First-principles data

With r2SCAN-D4//ωB97X-D3(BJ), we obtain for gaseous IrHCl2 (remark: the singlet is spin-contaminated, so the true gap may be twice this; strong spin-orbit coupling is left out) a relative energy of the singlet (triplet taken as zero) of 24.2 kJ/mol. With ωB97M-V//ωB97X-D3(BJ), we obtain for gaseous Ni(tmeda)(CH3O)Cl (tmeda: tetramethylethylenediamine) a relative energy of the singlet (triplet taken as zero) of 36.3 kJ/mol.